DFT results

C₅H₅ClCuN₂O₃ in C2/c by r²SCAN+rVV10 => Cu 3d electron count per atom (filled states) 9.3, occupied Cu 3d band center relative to the valence band maximum -2.11 eV, C 2p electron count per atom (filled states) 2.2, occupied C 2p band center relative to the valence band maximum -5.80 eV, O 2p electron count per atom (filled states) 4.8, occupied O 2p band center relative to the valence band maximum -3.85 eV
La₃Rh₂Pd₂Ge₄ in Immm by r²SCAN => La 5d electron count per atom (filled states) 2.0, mean energy of the filled lanthanum 5d states measured from the Fermi level -2.54 eV, La 4f electron count per atom (filled states) 0.2, mean energy of the filled lanthanum 4f states measured from the Fermi level -1.88 eV, Rh 4d electron count per atom (filled states) 8.3, mean energy of the filled rhodium 4d states measured from the Fermi level -2.96 eV
Pd₆PtAu₃ in Pbam by r²SCAN => Pd 4d electron count per atom (filled states) 9.3, mean energy of the filled palladium 4d states measured from the Fermi level -2.28 eV, Pt 5d electron count per atom (filled states) 9.0, mean energy of the filled platinum 5d states measured from the Fermi level -2.83 eV, Au 5d electron count per atom (filled states) 9.7, mean energy of the filled gold 5d states measured from the Fermi level -4.01 eV
KNiP₃O₉ in R3 by r²SCAN+U => K 3p electron count per atom (filled states) 6.0, occupied K 3p band center relative to the valence band maximum -10.83 eV, Ni 3d electron count per atom (filled states) 8.2, occupied Ni 3d band center relative to the valence band maximum -1.61 eV, P 3p electron count per atom (filled states) 1.1, occupied P 3p band center relative to the valence band maximum -5.79 eV
Tb₃Pd₇P₄ in C2/m by r²SCAN => Tb 5d electron count per atom (filled states) 2.2, mean energy of the filled terbium 5d states measured from the Fermi level -3.14 eV, Pd 4d electron count per atom (filled states) 9.2, mean energy of the filled palladium 4d states measured from the Fermi level -3.47 eV, P 3p electron count per atom (filled states) 3.7, mean energy of the filled phosphorus 3p states measured from the Fermi level -4.14 eV
Hf₃SnN₂ in P6₃/mmc by r²SCAN => Hf 5d electron count per atom (filled states) 2.7, mean energy of the filled hafnium 5d states measured from the Fermi level -3.67 eV, Sn 5s electron count per atom (filled states) 1.3, mean energy of the filled tin 5s states measured from the Fermi level -8.23 eV, Sn 5p electron count per atom (filled states) 2.7, mean energy of the filled tin 5p states measured from the Fermi level -4.08 eV
La2NI3 in C2/m by r²SCAN+rVV10 => I 5p electron count per atom (filled states) 5.2, occupied I 5p band center relative to the valence band maximum -1.65 eV
HfPdAu₄ in C2/m by r²SCAN => Hf 5d electron count per atom (filled states) 3.0, mean energy of the filled hafnium 5d states measured from the Fermi level -3.33 eV, Pd 4d electron count per atom (filled states) 9.4, mean energy of the filled palladium 4d states measured from the Fermi level -2.80 eV, Au 5d electron count per atom (filled states) 9.6, mean energy of the filled gold 5d states measured from the Fermi level -4.90 eV
CaYNi₄Si₄ in P4/mmm by r²SCAN => Y 4d electron count per atom (filled states) 2.3, mean energy of the filled yttrium 4d states measured from the Fermi level -2.88 eV, Ni 3d electron count per atom (filled states) 8.9, mean energy of the filled nickel 3d states measured from the Fermi level -2.37 eV, Si 3p electron count per atom (filled states) 3.2, mean energy of the filled silicon 3p states measured from the Fermi level -3.55 eV
Y₁₀Sn₄C₃ in I4/mmm by r²SCAN => Y 4d electron count per atom (filled states) 1.9, Sn 5s electron count per atom (filled states) 1.4, mean energy of the filled tin 5s states measured from the Fermi level -7.65 eV, Sn 5p electron count per atom (filled states) 3.3, mean energy of the filled tin 5p states measured from the Fermi level -2.27 eV, C 2p electron count per atom (filled states) 3.3
ScCoPdGa in F4̄3m by r²SCAN => Ga 4s electron count per atom (filled states) 1.2, mean energy of the filled gallium 4s states measured from the Fermi level -7.05 eV, Ga 4p electron count per atom (filled states) 2.7, mean energy of the filled gallium 4p states measured from the Fermi level -3.06 eV
HfPdAg in Cmcm by r²SCAN => Hf 5d electron count per atom (filled states) 3.0, mean energy of the filled hafnium 5d states measured from the Fermi level -2.71 eV, Pd 4d electron count per atom (filled states) 9.2, mean energy of the filled palladium 4d states measured from the Fermi level -3.61 eV, Ag 4d electron count per atom (filled states) 9.7, mean energy of the filled silver 4d states measured from the Fermi level -5.58 eV
K₂AgNbS₄ in Fddd by r²SCAN+rVV10 => K 3p electron count per atom (filled states) 6.0, occupied K 3p band center relative to the valence band maximum -13.22 eV, Ag 4d electron count per atom (filled states) 9.8, occupied Ag 4d band center relative to the valence band maximum -3.51 eV, Nb 4d electron count per atom (filled states) 4.0, S 3p electron count per atom (filled states) 4.7
LaNi₂Al₁₀ in Cmcm by r²SCAN => La 5d electron count per atom (filled states) 2.7, mean energy of the filled lanthanum 5d states measured from the Fermi level -3.02 eV, La 4f electron count per atom (filled states) 0.2, mean energy of the filled lanthanum 4f states measured from the Fermi level -1.53 eV, Ni 3d electron count per atom (filled states) 8.9, mean energy of the filled nickel 3d states measured from the Fermi level -2.71 eV
In2Se3 in Imm2 by r²SCAN+rVV10 => In 5s electron count per atom (filled states) 1.0, occupied In 5s band center relative to the valence band maximum -6.36 eV, In 5p electron count per atom (filled states) 1.6, Se 4p electron count per atom (filled states) 4.5, occupied Se 4p band center relative to the valence band maximum -2.71 eV
SbP₂O₆F in C2/c by r²SCAN => Sb 5s electron count per atom (filled states) 1.7, occupied Sb 5s band center relative to the valence band maximum -5.45 eV, Sb 5p electron count per atom (filled states) 1.2, occupied Sb 5p band center relative to the valence band maximum -4.59 eV, P 3p electron count per atom (filled states) 1.1, occupied P 3p band center relative to the valence band maximum -6.38 eV
KCrAs₂O₇ in P1̄ by r²SCAN+U => K 3p electron count per atom (filled states) 6.0, occupied K 3p band center relative to the valence band maximum -11.91 eV, Cr 3d electron count per atom (filled states) 4.0, occupied Cr 3d band center relative to the valence band maximum -1.88 eV, As 4s electron count per atom (filled states) 0.5, occupied As 4s band center relative to the valence band maximum -9.32 eV
Mg₃Rh₂PtIn₃ in P6̄2m by r²SCAN => In 5p electron count per atom (filled states) 2.5, mean energy of the filled indium 5p states measured from the Fermi level -3.28 eV
SrLaRh in P3m1 by r²SCAN+rVV10 => La 5d electron count per atom (filled states) 2.1, mean energy of the filled lanthanum 5d states measured from the Fermi level -1.96 eV, La 4f electron count per atom (filled states) 0.2, mean energy of the filled lanthanum 4f states measured from the Fermi level -2.27 eV, Rh 4d electron count per atom (filled states) 8.6, mean energy of the filled rhodium 4d states measured from the Fermi level -2.43 eV
Rb4GeO4 in P21/c by r²SCAN => Rb 4p electron count per atom (filled states) 6.0, occupied Rb 4p band center relative to the valence band maximum -10.02 eV, Ge 4s electron count per atom (filled states) 0.6, occupied Ge 4s band center relative to the valence band maximum -5.52 eV, Ge 4p electron count per atom (filled states) 1.0, occupied Ge 4p band center relative to the valence band maximum -2.67 eV
TiCo₄Rh in F4̄3m by r²SCAN => Ti 3d electron count per atom (filled states) 2.9, mean energy of the filled titanium 3d states measured from the Fermi level -2.29 eV, Co 3d electron count per atom (filled states) 7.7, mean energy of the filled cobalt 3d states measured from the Fermi level -3.15 eV, Rh 4d electron count per atom (filled states) 8.4, mean energy of the filled rhodium 4d states measured from the Fermi level -2.93 eV
CoGa in C2/m by r²SCAN => Co 3d electron count per atom (filled states) 7.9, mean energy of the filled cobalt 3d states measured from the Fermi level -2.07 eV, Ga 4s electron count per atom (filled states) 1.1, mean energy of the filled gallium 4s states measured from the Fermi level -7.69 eV, Ga 4p electron count per atom (filled states) 2.4, mean energy of the filled gallium 4p states measured from the Fermi level -4.67 eV
HfNi₁₁P in C2/m by r²SCAN => Hf 5d electron count per atom (filled states) 3.0, mean energy of the filled hafnium 5d states measured from the Fermi level -3.13 eV, Ni 3d electron count per atom (filled states) 8.8, mean energy of the filled nickel 3d states measured from the Fermi level -2.17 eV, P 3p electron count per atom (filled states) 3.8, mean energy of the filled phosphorus 3p states measured from the Fermi level -6.12 eV
CaHf2TiN4 in Imma by r²SCAN => Hf 5d electron count per atom (filled states) 2.2, mean energy of the filled hafnium 5d states measured from the Fermi level -4.72 eV, Ti 3d electron count per atom (filled states) 2.5, mean energy of the filled titanium 3d states measured from the Fermi level -3.04 eV, N 2p electron count per atom (filled states) 4.3, mean energy of the filled nitrogen 2p states measured from the Fermi level -4.59 eV